DFT results

r²SCAN+DMFT at 600 K with a fixed double counting, paramagnetic gives Mo5Co2N8 (P2/c) (double counting: fixed, bands: r2scan, kelvin: 600) an E_g (DMFT, paramagnetic) of 0.0 eV, a largest long-lived local moment along one axis in paramagnetic DMFT of 0.81 μB and a largest equal-time local moment ⟨m_z²⟩^(1/2) from dynamical mean-field theory (DMFT) of 1.75 μB.